With vdW-DF3-opt2, we obtain for a neutral vacancy on the copper sublattice (next to 2 Cu) in La₃PdCu₃ (No. 44) (35-atom simulation cell) a density of states within about 0.4 eV of the Fermi level of 0.873 states/eV per atom.
Calculations on Mo2CoNi (P4/mmm) with DFT (r2SCAN) yield a density of states within about 0.4 eV of the Fermi level of 0.740 states/eV per atom, a spin polarisation near the Fermi level of 15.07 % and a largest spin moment on one atom of 1.256 μB.
With DFT (r2SCAN), we obtain for an aluminum-for-silver substitution in PtAg₃ (No. 221) (on 1 of 24 sublattice sites) a density of states within about 0.4 eV of the Fermi level of 0.241 states/eV per atom.
With HISS, we obtain for a rhodium-for-cobalt substitution in CaCo₂SiP (No. 107) (on 1 of 10 sublattice sites) a density of states within about 0.4 eV of the Fermi level of 0.194 states/eV per atom.
Calculations on HfNbWC₃ (No. 156) with DFT-PBEsol yield a density of states within about 0.4 eV of the Fermi level of 0.344 states/eV per atom.
Calculations on a phosphorus-for-oxygen substitution (6-fold site) in Ca₆TaO₈ (No. 139) (on 1 of 16 sublattice sites) with hybrid DFT (HSE06) yield a density of states within about 0.4 eV of the Fermi level of 0.237 states/eV per atom.
With r2SCAN+D3(BJ), we obtain for a phosphorus-for-selenium substitution in CaCu₂Sb₂O₄Se₂ (No. 2) (on 1 of 8 sublattice sites) a density of states within about 0.4 eV of the Fermi level of 0.322 states/eV per atom.
With optB86b-vdW, we obtain for SrLaIr₂Ga₂ (No. 164) a density of states within about 0.4 eV of the Fermi level of 0.590 states/eV per atom.
Calculations on neutral oxygen at an interstitial site in La₃SnSb₂ (No. 71) (30-atom simulation cell) with DFT (r2SCAN) yield a density of states within about 0.4 eV of the Fermi level of 0.539 states/eV per atom.
With r2SCAN+rVV10, we obtain for a neutral vacancy on the fluorine sublattice (4-fold site) in FeAg₃F₇ (No. 65) (33-atom simulation cell) (remark: not the ground state; doubtful: the average over energy may be far from the value at the Fermi level itself, and can even change the other way) a density of states within about 0.4 eV of the Fermi level of 0.318 states/eV per atom and a spin polarisation near the Fermi level of 40.09 %.
With DFT (LDA), we obtain for CaAg2Ge2 (Fmmm) a density of states within about 0.4 eV of the Fermi level of 0.330 states/eV per atom.
With DFT (LDA), we obtain for P substituting for N in Ni3N (P6322) (1 in 6) a density of states within about 0.4 eV of the Fermi level of 0.686 states/eV per atom.